Within transition-state theory on r2SCAN+rVV10, the reaction SiH3Cl(g) → SiH3* + Cl* (dissociative adsorption; SiH3 goes to the Ge rest atom and Cl to the Ge adatom) at an adatom and the nearest rest atom (bare Ge and bare Ge) on adatom-reconstructed clean Ge(111)-2×2 (A = 1.66 nm² per surface cell) (remark: this method missed its lab check on barriers) is found to have a lg(r/s⁻¹) per free surface site, gas → TS, 1 Torr, 300 °C of 0.8, a lg(r/s⁻¹) per free surface site, gas → TS, 1 Torr, 400 °C of 0.9, a lg(r/s⁻¹) per free surface site, gas → TS, 1 Torr, 500 °C of 1.0, a log10[k(300 °C)/s⁻¹], starting from the adsorbed state of 8.0, a log10[k(400 °C)/s⁻¹], starting from the adsorbed state of 8.4 and a log10[k(500 °C)/s⁻¹], starting from the adsorbed state of 8.7.
The reaction O-SbCl2* + H2S → O-SbCl(SH)* + HCl (co-reactant's ligand exchange; following O-H* + SbCl3 → O-SbCl2* + HCl; the grafted Sb is bonded to one O of the surface) on silanol-terminated SiO2(101) in the α-cristobalite structure, αOH = 4.9 OH/nm² (single silanols only) (A = 1.63 nm² per surface cell) was studied in transition-state theory on RPBE//r2SCAN+rVV10 (remark: r2SCAN+rVV10 missed its lab check on barriers; a higher saddle may lie on the way), where its lg(r/s⁻¹) per free surface site, gas → TS, 1 Torr, 100 °C equals -8.0, its lg(r/s⁻¹) per free surface site, gas → TS, 1 Torr, 200 °C equals -6.0, its lg(r/s⁻¹) per free surface site, gas → TS, 1 Torr, 300 °C equals -4.7 and its lg(r/s⁻¹) per free surface site, gas → TS, 1 Torr, 400 °C equals -3.7.